First-principles data

[r²SCAN] tetragonal palladium germanide (Pd2Ge) [I4/mmm], (001)-oriented surface: work function = 4.75 eV